compound & symmetry & case & method & electron affinity [eV] \\
\hline
NbAsO5(100) slab & No. 85 & 6.6 Å film & HSE12+SOC & 4.6 \\
scheelite-type CsTcO4(001) slab & - & 3.5 Å film & r2SCAN & 3.5 \\
K4BeP2(11-20) slab & No. 166 & 13.8 Å film & r²SCAN+D3(BJ)-ATM & 1.9 \\
Cd2HgS3(11-20) slab & No. 156 & 4.1 Å film & PBE0@PBE & 3.5 \\